First-principles data

HSE06 hybrid DFT gives BaZr4(AsO4)6 [R-3] a computed band gap of 6.47 eV.

r2SCAN meta-GGA gives Ta7In [Cmmm] an Im ε_inter at ħω = 0.5 eV of 87, an Im ε_inter at ħω = 0.75 eV of 58, an Im ε_inter at ħω = 1 eV of 48, an Im ε_inter at ħω = 1.25 eV of 33, an Im ε_inter at ħω = 1.5 eV of 27 and an Im ε_inter at ħω = 2 eV of 22.

r2SCAN meta-GGA gives YMg2Cu2 [P21/m] a reflectance at 450 nm of 55 %, a reflectance at 550 nm of 59 %, a reflectance at 633 nm of 64 % and a reflectance at 650 nm of 64 %.

r2SCAN meta-GGA gives Ag5AuTe3 [C2/c] an occupation n_5p per Te atom of 4.7 and a band center ε_5p − EF of occupied Te states of -3.55 eV.

r2SCAN meta-GGA gives Sr2SnRuO6 [Fm-3m] an absolute value of the spin moment μS at the Ru site (SOC included) of 1.08 μ_B.

r2SCAN+U predicts that AuCrO4 [P21/m] has an electric field gradient Vzz at Cr of 2.34 ×10²¹ V/m², an EFG asymmetry parameter η at the Cr site of 0.87, a magnitude of CQ(Cr) of 8.50 MHz and a highest-frequency Cr NQR line of 4.76 MHz.

r2SCAN meta-GGA predicts that Fe9Rh7 [Pm-3m] has an average Fe Bader charge of 0.54 e and an average Rh Bader charge of -0.70 e.

r2SCAN meta-GGA gives La2AgAl [Pmm2] an abs. cross section per particle volume (small sphere in water, 400–700 nm) of 18 μm²/μm³ and an abs. cross section per particle volume (small sphere in water, 700–1350 nm) of 4.4 μm²/μm³.

r2SCAN meta-GGA gives C18H20N4O4 [P1] a bandgap (r2SCAN, SOC not included) of 2.24 eV.

r2SCAN meta-GGA predicts that Nb5CrMn4 [P4/mmm] has a bulk modulus B0 of 218 GPa.

HSE06 hybrid DFT predicts that RbTi2Cl6 [C2/m] has a computed direct band gap of 0.99 eV.

r2SCAN meta-GGA predicts that ordered LiHf0.5Zr0.5IrGe [P-4m2] has an EFG asymmetry parameter η at the Zr site of 0.00, a magnitude of CQ(Zr) of 1.46 MHz and a highest-frequency Zr NQR line of 0.439 MHz.

r2SCAN meta-GGA predicts that CrTiSe3 [P21/m] has an average Bader volume of Cr of 10.9 Å³, an average Bader volume of Ti of 10.3 Å³ and an average Bader volume of Se of 27.7 Å³.

r2SCAN meta-GGA gives Sc4Cu3Zn [Pmmm] a 11 component of the elastic stiffness tensor in Voigt notation of 136 GPa, a 12 component of the elastic stiffness tensor in Voigt notation of 70.6 GPa, a 13 component of the elastic stiffness tensor in Voigt notation of 70.8 GPa, a 22 component of the elastic stiffness tensor in Voigt notation of 162 GPa, a 23 component of the elastic stiffness tensor in Voigt notation of 43.2 GPa and a 33 component of the elastic stiffness tensor in Voigt notation of 162 GPa.

r2SCAN meta-GGA gives Fe2Co [Cmcm] a μ_Co of 1.94 μ_B.

r2SCAN meta-GGA predicts that Ta3V2W4 [P-3m1] has a L* value of 80, a CIELAB a* of 1, a CIE 1976 b* coordinate of 1 and a CIELAB chroma C* of 2.